Computed values

Formula & System & Functional & Remark & Result \\
\hline
α-cristobalite SiO2(101) with 4.9 single silanols per nm² & N atom (in C4H12N2Si; bonded to 2 C and Si; accepting an H bond from O) of the adsorbed product of the step O-SiH(NMe2)2* + H → O-Si(NMe2)2* + H2 (earlier: SiH(NMe2)3 binds at O-H and loses NMe2 as HNMe2), coverage 0.61 per nm² & r2SCAN+rVV10 & the product may have lower forms & d_min(N–C) 1.46 Å; max. N-C bond distance 1.47 Å; bond distance R(N–Si) 1.77 Å; H-bond distance as acceptor, measured to the H on the donor O 1.63 Å; vertical offset Δz from the highest non-H atom of the pre-adsorption surface 1.7 Å \\
clean α-Al₂O₃(0001) surface & N atom (bonded to 2 C and Zr) of intact adsorbed Zr(NEtMe)4, adsorption density 0.73 nm⁻² & r2SCAN+rVV10 & - & d_min(N–C) 1.45 Å; max. N-C bond distance 1.46 Å; bond distance R(N–Zr) 2.12 Å; vertical offset Δz from the highest non-H atom of the pre-adsorption surface 4.0 Å \\
adsorbate-free cubic-phase TaN(100) with structural distortion & N atom (in C6H15NSi; bonded to 2 C and Si, and to Ta of the surface) of reacted SiH3(NiPr2) (split into C6H16NSi (on N and Ta) and H (on Ta)), adsorption density 0.65 nm⁻² & r2SCAN+rVV10 & the thin slab distorts; the surface is metastable, as it has a lower form; other products may be lower & d_min(N–C) 1.51 Å; max. N-C bond distance 1.52 Å; bond distance R(N–Si) 1.90 Å; adsorbate–substrate bond distance d(N–Ta) 2.36 Å; vertical offset Δz from the highest non-H atom of the pre-adsorption surface 1.9 Å \\
OH-terminated m-HfO₂(1̄11) (terminal OH: 2.3 nm⁻², bridging OH: 2.3 nm⁻²) & N atom (in C6H18HfN3; bonded to 2 C and Hf, and to Hf of the surface; one of 2 alike) of the adsorbed product of the step O-H* + HfCp(NMe2)3 → O-Hf(NMe2)3* + CpH, adsorption density 0.76 nm⁻² & r2SCAN+rVV10 & the product may have lower forms & d_min(N–C) 1.47 Å; max. N-C bond distance 1.48 Å; bond distance R(N–Hf) 2.17 Å; adsorbate–substrate bond distance d(N–Hf) 2.35 Å; vertical offset Δz from the highest non-H atom of the pre-adsorption surface 0.6 Å \\
pristine Mo(110) & N atom (bonded to 2 C and Hf, and to Mo of the surface; one of 3 alike) of intact adsorbed HfCp(NMe2)3, adsorption density 0.89 nm⁻² & r2SCAN+rVV10 & - & d_min(N–C) 1.46 Å; max. N-C bond distance 1.47 Å; bond distance R(N–Hf) 2.21 Å; adsorbate–substrate bond distance d(N–Mo) 2.29 Å; vertical offset Δz from the highest non-H atom of the pre-adsorption surface 2.4 Å \\
clean NiAl(110) & N atom (bonded to 2 C and Hf, and to Al of the surface) of intact adsorbed HfCp(NMe2)3, adsorption density 1.08 nm⁻² & r2SCAN+rVV10 & - & d_min(N–C) 1.48 Å; max. N-C bond distance 1.49 Å; bond distance R(N–Hf) 2.28 Å; adsorbate–substrate bond distance d(N–Al) 2.09 Å; vertical offset Δz from the highest non-H atom of the pre-adsorption surface 2.6 Å \\
H-covered Ru(0001) (θ = 1 ML, fcc sites) & N atom (bonded to 2 C and Zr; one of 3 alike) of intact adsorbed Zr(NMe2)4, adsorption density 0.99 nm⁻² & r2SCAN+rVV10 & partly dissociated, with a bond stretched by over 18%; a bond of the surface opens & d_min(N–C) 1.44 Å; max. N-C bond distance 1.45 Å; bond distance R(N–Zr) 2.06 Å; vertical offset Δz from the highest non-H atom of the pre-adsorption surface 4.0 Å \\
clean TiN(100) & N atom (bonded to 2 C and Si, and to Ti of the surface; one of 2 alike) of intact adsorbed SiH(NMe2)3, adsorption density 0.86 nm⁻² & r2SCAN+rVV10 & - & d_min(N–C) 1.47 Å; max. N-C bond distance 1.48 Å; bond distance R(N–Si) 1.97 Å; adsorbate–substrate bond distance d(N–Ti) 2.29 Å; vertical offset Δz from the highest non-H atom of the pre-adsorption surface 2.2 Å \\
pristine W(110) & N atom (bonded to 2 C, and to 2 W of the surface) of intact adsorbed imidazole, adsorption density 0.88 nm⁻² & r2SCAN+rVV10 & - & d_min(N–C) 1.43 Å; max. N-C bond distance 1.46 Å; length of the shortest bond from nitrogen to surface tungsten 2.14 Å; max. N-W bond length (adsorbate-substrate) 2.27 Å; vertical offset Δz from the highest non-H atom of the pre-adsorption surface 1.7 Å \\
wurtzite (B4) ZnO with a bare (101̄0) surface & N atom (in C3H8N; bonded to 2 C, and to 2 Zn of the surface) of the adsorbed product of the step Hf(NEtMe)4 → Hf(NEtMe)3* + NEtMe*, adsorption density 0.75 nm⁻² & r2SCAN+rVV10 & the product may have lower forms & d_min(N–C) 1.47 Å; max. N-C bond distance 1.48 Å; adsorbate–substrate bond distance d(N–Zn) 2.05 Å; vertical offset Δz from the highest non-H atom of the pre-adsorption surface 1.6 Å \\
O-covered Ir(111) (0.25 ML, fcc sites, 2×2) & N atom (in C6H14NSi; bonded to 2 C and Si) of reacted SiH3(NiPr2) (split into C6H14NSi (on Ir and O), 2 × H (on Ir) and OH (with O from the slab, with no bond to the surface)), adsorption density 0.98 nm⁻² & r2SCAN+rVV10 & other products may be lower & d_min(N–C) 1.48 Å; max. N-C bond distance 1.49 Å; bond distance R(N–Si) 1.70 Å; vertical offset Δz from the highest non-H atom of the pre-adsorption surface 2.1 Å \\
clean RuAl(110) & N atom (bonded to 2 C and Ta; one of 3 alike) of intact adsorbed Ta(NMe2)5, adsorption density 1.00 nm⁻² & r2SCAN+rVV10 & at best metastable, as a reacted form is lower & d_min(N–C) 1.45 Å; max. N-C bond distance 1.46 Å; bond distance R(N–Ta) 2.10 Å; vertical offset Δz from the highest non-H atom of the pre-adsorption surface 3.1 Å \\
bare amorphous InGaZnO4 & N atom (bonded to 2 C and Sn, and to Zn of the surface) of intact adsorbed Sn(NMe2)4, coverage 0.86 per nm² & r2SCAN+rVV10 & one small patch, and a learned potential made the glass & d_min(N–C) 1.47 Å; max. N-C bond distance 1.48 Å; bond distance R(N–Sn) 2.25 Å; adsorbate–substrate bond distance d(N–Zn) 2.03 Å; vertical offset Δz from the highest non-H atom of the pre-adsorption surface 0.5 Å \\
Si(100)-2×1 surface saturated with H–Si–Si–OH dimers, all oriented the same way within a row & N atom (in C6H19N3Sn; bonded to 2 C and Sn; one of 2 alike) of reacted Sn(NMe2)4 (split into C6H19N3Sn (with H from the slab, on Si) and C2H6N (on Si)), adsorption density 0.85 nm⁻² & r2SCAN+rVV10 & other products may be lower & d_min(N–C) 1.45 Å; max. N-C bond distance 1.46 Å; bond distance R(N–Sn) 2.04 Å; vertical offset Δz from the highest non-H atom of the pre-adsorption surface 2.2 Å \\
bare CoSi2(111), ending in a Si-Co-Si trilayer & N atom (in C8H24N4Ta; bonded to 2 C and Ta, and to Si of the surface) of reacted Ta(NMe2)5 (split into C8H24N4Ta (on Co and Si) and C2H6N (on Si)), coverage 0.91 per nm² & r2SCAN+rVV10 & other products may be lower & d_min(N–C) 1.47 Å; max. N-C bond distance 1.48 Å; bond distance R(N–Ta) 2.45 Å; adsorbate–substrate bond distance d(N–Si) 1.88 Å; vertical offset Δz from the highest non-H atom of the pre-adsorption surface 2.1 Å \\
bare Ge(100) in the p(2×2) buckled-dimer reconstruction & N atom (in C3H8N; bonded to 2 C, and to Ge of the surface) of the adsorbed product of the step Hf(NEtMe)4 → Hf(NEtMe)3* + NEtMe*, adsorption density 0.78 nm⁻² & r2SCAN+rVV10 & the product may have lower forms & d_min(N–C) 1.44 Å; max. N-C bond distance 1.45 Å; adsorbate–substrate bond distance d(N–Ge) 1.87 Å; vertical offset Δz from the highest non-H atom of the pre-adsorption surface 1.3 Å \\
gaseous tetrakis(dimethylamido)zirconium (Zr(NMe2)4) & N atom (bonded to 2 C and Zr; one of 4 alike), free gas-phase molecule & r2SCAN+rVV10 & - & d_min(N–C) 1.44 Å; max. N-C bond distance 1.45 Å; bond distance R(N–Zr) 2.06 Å \\
amorphous Si3N4 with 4.3 NH2 and 4.3 NH per nm² & N atom (bonded to 2 C and Ti, and to Si of the surface) of intact adsorbed Ti(NMe2)4, coverage 0.86 per nm² & r2SCAN+rVV10 & one small patch, and a learned potential made the glass; the surface is metastable, as it has a lower form; partly dissociated, with a bond stretched by over 18%; a bond of the surface opens & d_min(N–C) 1.48 Å; max. N-C bond distance 1.49 Å; bond distance R(N–Ti) 2.34 Å; adsorbate–substrate bond distance d(N–Si) 1.83 Å; vertical offset Δz from the highest non-H atom of the pre-adsorption surface 0.4 Å \\
clean (1̄11) face of ZrO₂ in the monoclinic phase & N atom (bonded to 2 C and Hf, and to Zr of the surface; one of 2 alike) of intact adsorbed Hf(NEtMe)4, adsorption density 0.75 nm⁻² & r2SCAN+rVV10 & - & d_min(N–C) 1.46 Å; max. N-C bond distance 1.47 Å; bond distance R(N–Hf) 2.24 Å; adsorbate–substrate bond distance d(N–Zr) 2.32 Å; vertical offset Δz from the highest non-H atom of the pre-adsorption surface 1.4 Å \\
pristine Rh(111) & N atom (in C2H6N; bonded to 2 C, and to 2 Rh of the surface) of the adsorbed product of the step Hf(NMe2)4 → Hf(NMe2)3* + NMe2*, adsorption density 1.01 nm⁻² & r2SCAN+rVV10 & the product may have lower forms & d_min(N–C) 1.46 Å; max. N-C bond distance 1.47 Å; length of the shortest bond from nitrogen to surface rhodium 2.06 Å; max. N-Rh bond length (adsorbate-substrate) 2.16 Å; vertical offset Δz from the highest non-H atom of the pre-adsorption surface 1.8 Å \\